{"formula": "reaction (CH3)2NNH2* → CH3N(CH2)NH2* + H* on Ru(0001) precovered with 1.3 DMPD per nm²", "case": "1.59 nm² cell, dmpd: 2,4-dimethylpentadienyl", "xc": "harmonic transition-state theory on rev-vdW-DF2", "remark": "this method missed its lab check on clean surfaces' barriers; any barrier to entering the layer is left out; may be too fast, as any rise to the separated fragments isn't counted", "log10 of the reaction probability per collision from the gas (300 °C, if the layer doesn't block it)": 0.0}
{"formula": "HfCl4 + BBr3 → HfBrCl3 + BBr2Cl (gas-phase ligand exchange)", "xc": "CCSD(T)//ωB97X-D3(BJ)", "remark": "not checked against measurements; its basis overbinds saddles with such heavy atoms, so the barrier is probably too low", "transition-state enthalpy at 298 K (relative to the separated reactants, singlet path, step 2 of 2) [kJ/mol]": -3.2}